Ge(111) with a monolayer of Cl in on-top sites (one per top-layer Ge), recoil ejection of GeCl from the surface, GeCl group with 3 Ge–Ge bonds to the solid and its Ge at 2.16 Å below the outermost atom, launched as a whole along the outward normal, 1.25 nm² surface cell, T = 0 K; r²SCAN+rVV10 on r²SCAN geometries (remark: the same calculation in r2SCAN missed its lab check on differences between elements' cohesive energies); energy to remove a neutral GeCl fragment to infinity without any relaxation 5.05 eV